Heusler VMn2Al / DFT (PBEsol) (remark: doubtful) / total magnetic moment per atom 0.49 μB/atom [lab value: saturation moment per atom = 0.455 μB (L2_1)]
FeNiBi2 (space group Cmmm), -2.4% uniaxial strain along [100] / DFT (PBEsol) / total magnetic moment per atom 0.62 μB/atom